First-principles data

SiO₂/GaN stack with interfaces on the polar GaN faces, Si atom (bonded to 4 O at 1.58 to 1.66 Å; 4.4 Å from the defect's centre; 2.4 Å into the amorphous SiO2 from the interface at the N face (000-1) of GaN) at interstitial H (charge -1; 4.0 Å into the amorphous SiO2 from the interface at the N face (000-1) of GaN) in a stack | r²SCAN ΔSCF on HSE06 geometries (remark: atoms' shifts narrowly missed their lab check; one small model of the interface; atoms move off their sites; the frozen core made Si's shifts 12% too large in test molecules; not converged with the cell's size) | Si 2p core-level shift with respect to the mean binding energy in the interior of a-SiO₂ without the defect: -1.36 eV
CH₃OH(ads) → CH₃(ads) + OH(ads) on Cp-precovered Rh(211) (1.7 (Cp) per nm²), 1.78 nm² cell | rev-vdW-DF2 (remark: not checked against measurements; the search may have missed a lower arrangement of the layer) | ΔrE for separately adsorbed species: -0.93 eV
otherwise clean Ge(001)-2×1 with in-plane strain ε∥ = −3.0%, reaction SiH2Cl* → SiH2* + Cl* (decomposition of an adsorbed fragment; the group's Cl moves to a surface Ge atom that is three or more bonds from its site, and its Si atom bonds to a surface Ge atom that is two bonds from its site) at the two atoms of one dimer (Ge-SiH2Cl and Ge-Cl), 2.41 nm² cell | transition-state theory on HSE06-D3(BJ)//r²SCAN+rVV10 (remark: r2SCAN+rVV10 missed its lab check on barriers; a higher saddle may lie on the way; a state with two lone dangling bonds may have a lower, spin-polarized form; other bonds change too; the reference surface relaxed to a lower form) | log10 of k in 1/s for the activated step at a temperature of 300 °C: 0.2 | log10 of k in 1/s for the activated step at a temperature of 400 °C: 2.0 | log10 of k in 1/s for the activated step at a temperature of 500 °C: 3.3
corundum (alumina), Pt in an interstitial position, net spin 1 μB at charge +1 and 0 μB at charge 0 | DD-r²SCAN (remark: such values missed their lab check) | vertical emission energy for recombination of a conduction band electron with the defect in charge state +1: 2.91 eV | vertical optical ionization energy, electron to the conduction band, initial charge state 0: 7.12 eV | vertical photoluminescence energy for hole capture at charge 0: 3.03 eV | vertical photoionization energy for hole emission from charge state +1: 7.23 eV
gallium zinc oxide (amorphous, 1 Ga per 5 Zn), O atom (neighbours Zn at 1.94 Å (which has 4 O), Zn at 1.97 Å (5 O), Zn at 1.99 Å (4 O), Zn at 2.06 Å (4 O)), defect-free, quenched sample 6 | DFT (r2SCAN) (remark: not checked against measurements; a learned potential made the glass) | initial-state contribution to the O 1s binding energy shift from the average over O atoms in the defect-free film: 0.06 eV
GaAl3P4 (space group P-43m), interstitial Pt, an ordered alloy | DD-RSH-CAM (remark: a lower state may be missing; a charge may not be stable; this method missed its lab check) | max. stable charge state q: 2 e
bare Mo(110) slab, F atom (bonded to Si, and to Mo of the surface) of intact adsorbed SiF2, coverage 0.89 per nm² | r²SCAN+rVV10 | bond length d(F-Si): 1.68 Å | F–Mo(surf) bond length: 2.40 Å | height above the topmost non-hydrogen atom of the adsorbate-free surface: 2.4 Å
2-atom Mg cluster on CH₃-terminated Si(111), with one CH₃ per top-layer Si atom, unreacted with the surface | HSE06+D3(BJ)//r²SCAN+rVV10 (remark: the same calculation in r2SCAN+rVV10 missed its lab check) | energy of the heaped or upright form relative to the flat-lying form: 0.20 eV